With r²SCAN, we obtain for PbNbS₃ (Pc, monoclinic) a volume per atom of 23.7 A^3/atom.
With r²SCAN, we obtain for NaSi2N3 (Cmc21) a bulk modulus B0 of 200 GPa.
Calculations on BaCrS₂ (Cmcm, orthorhombic) with PBE yield a volume per atom of 25.4 A^3/atom.
With r²SCAN, we obtain for Cr₂IrB₂ (Cmmm, orthorhombic) an E_f of -0.34 eV/atom.
With r²SCAN, we obtain for VMnB₂ (Amm2, orthorhombic) a theoretical density of 6.02 g/cc, an energy above the convex hull of competing phases of 49 meV atom⁻¹, an E_coh of 5.71 eV/atom and a total density of states (TDOS) at EF of 0.31 per eV per atom.
With r²SCAN, we obtain for Ba₂RuZn₃As₄ (C2/m, monoclinic) a maximum atomic magnetic moment μ_max of 0.87 μB, a Js of 0.00 T, a magnitude of the spin polarization at the Fermi level of 0.0 % and an energy of the lowest non-ferromagnetic order relative to the ferromagnetic state of -9 meV per magnetic atom.
Calculations on URuB (Pnma) (no spin) with r²SCAN yield a theoretical density of 13.32 g/cc, an E_coh of 6.24 eV/atom and a total density of states (TDOS) at EF of 1.064 per eV per atom.
Calculations on Rb₂Eu₂Po₂O (I4/mmm, tetragonal) with r2SCAN+rVV10 (remark: the magnetic order is undecided) yield a maximum atomic magnetic moment μ_max of 6.73 μB, a Js of 0.69 T, a magnitude of the spin polarization at the Fermi level of 100 % and an energy of the lowest non-ferromagnetic order relative to the ferromagnetic state of 0.0 meV per magnetic atom.